First-principles data

r²SCAN molecular dynamics gives the recoil ejection of Br from the surface of reconstructed m-HfO2(001) (initially bare) with 0.9 per nm² of O→2 Br substitutions (kick along the outward normal to the Br atom, which has 3 Br-Hf bonds to the surface and lies 0.69 Å below the highest atom, 1.06 nm² cell at 0 K, one trajectory after a recoil of 6.328 eV) a maximum attractive force on the departing Br atom of 2.22 eV/Å, a height gained by the bromine atom at the force maximum of 1.10 angstrom, a polar emission angle as the Br comes clear of the surface of 10 °, an E_∥ of Br as it clears the surface of 0.03 eV, a kinetic energy in the slab upon escape of the bromine atom of 0.16 eV and a displacement of the most displaced slab atom as the bromine atom clears the surface of 0.22 angstrom.
r²SCAN molecular dynamics predicts that the recoil ejection of Br from the surface of initially bare amorphous InGaZnO4, then modified (added HBr: 1.7 per nm²) (kick along the outward normal to the Br atom, which has 1 Br-Ga bond to the surface and lies 0.52 Å below the highest atom, 1.16 nm² cell at 0 K, one trajectory after a recoil of 4.917 eV) (remark: a learned potential made the glass) has a maximum attractive force on the departing Br atom of 2.14 eV/Å, a height gained by the bromine atom at the force maximum of 0.73 angstrom, a polar emission angle as the Br comes clear of the surface of 30 °, an E_∥ of Br as it clears the surface of 0.20 eV, a kinetic energy in the slab upon escape of the bromine atom of 0.33 eV and a displacement of the most displaced slab atom as the bromine atom clears the surface of 0.89 angstrom.